Calculated properties

crystal & space group & method & computed lowest direct band-gap energy E$_{dir}$ [eV] \\
\hline
ordered ZnPbS$_{0.5}$SeTe$_{0.5}$ & Amm2 & MS2 & 1.210 \\